formula & space group & method & work function [eV] \\
\hline
V₆GeSi(201) surface & No. 200 & DFT (r2SCAN) & 4.35 \\